Calculated properties

## tetragonal scheelite BiVO4 (I41/a)
r²SCAN+rVV10 results
D_calc: 7.13 g/cm^3
energy relative to competing phases: -72 meV atom⁻¹
E_coh per atom: 5.32 eV/atom
observed: BiVO4 (pucherite, Pbcn): density 6.69 g/cm³

## AgCuHgGeTe4 (I-4)
DFT (r2SCAN) results
elastic modulus: 48 GPa

## LiB (R-3m)
r²SCAN+rVV10 results
volume per atom: 11.1 Å³ per atom

## Sm5Ga2Bi (I4/mcm)
DFT (r2SCAN) results
D_calc: 8.01 g/cm^3
energy relative to competing phases: 3 meV atom⁻¹
DOS at EF: 0.75 per eV per atom

## Sr5CaO6 (C2/m)
DFT (r2SCAN) results
formation energy: -3.00 eV/atom

## ordered Ga0.875Al0.125As (F-43m)
G0W0@r²SCAN results
calculated Eg^G₀W₀: 1.68 eV

## hexagonal NbB2, (10-11) surface
r²SCAN+rVV10 results
work function Φ: 4.44 eV
observed: NbB2 (P6/mmm): work function 3.65 eV (probably effective work function, thermionic emission)

## Ba4CaCuSi8B4O28 (Fmm2)
DFT (r2SCAN) results
remark: the magnetic order is undecided
total magnetic moment per atom: 0.02 μ_B/atom

## TlPrTe2 (R-3m)
r²SCANh results
volume per atom: 37.3 Å³ per atom

## MnSI (Pmmn), (013) surface
r²SCAN+rVV10 results
work function Φ: 5.59 eV

## Ca2PO3N (Pnma)
G0W0 with the Bethe-Salpeter equation (from r²SCAN) results
calculated optical bandgap at the G0W0/BSE level: 6.10 eV
G0W0-BSE energy of the first direct exciton: 6.10 eV
calculated excitonic binding energy entering the optical bandgap: 0.55 eV

## Gd2C (R-3m)
optB86b-vdW results
volume per atom: 23.1 Å³ per atom

## Ba2GaTe4 (P21/c)
hybrid DFT (HSE06) results
calculated Eg (direct): 1.09 eV
calculated energy gap including spin-orbit interaction: 0.99 eV

## Lu2MoO6 (C2/c)
hybrid DFT (HSE06) results
formation energy: -2.96 eV/atom

## SrAs2P (C2/m)
r²SCAN+rVV10 results
bulk modulus K: 49 GPa

## AlGe (P-1)
DFT (r2SCAN) results
formation energy: 0.05 eV/atom

## AgZn7Ni8O16 (R-3m)
r²SCAN+U results
remark: the magnetic order is undecided
total magnetic moment per atom: 0.09 μ_B/atom

## rocksalt MgO
DFT (r2SCAN) results
optical dielectric constant entering the Fröhlich polaron model: 3.00
static dielectric constant used in the polaron calculation: 9.8
average LO phonon energy: 89 meV

## HfGaGe (Cmcm)
DFT (r2SCAN) results
total magnetic moment per atom: 0.00 μ_B/atom

## CaBi2O6 (P-31m)
DFT (r2SCAN) results
D_calc: 6.94 g/cm^3
energy relative to competing phases: 28 meV atom⁻¹
E_coh per atom: 4.11 eV/atom

## K2Bi8Se13 (C2/m)
hybrid DFT (HSE06) results
calculated Eg (direct): 1.51 eV
calculated energy gap including spin-orbit interaction: 0.74 eV
observed: K2Bi8Se13 (β, P21/m): band gap 0.59 eV (298 K)

## Y6C2N (C2/m)
r²SCAN+D4 results
D_calc: 4.75 g/cm^3
energy relative to competing phases: 24 meV atom⁻¹
DOS at EF: 0.54 per eV per atom

## NiSi16N31 (R3)
DFT (r2SCAN) results
formation energy: -0.48 eV/atom

## Ag16Be7CrGe8S32 (I-4)
r²SCANh results
formation energy: -0.55 eV/atom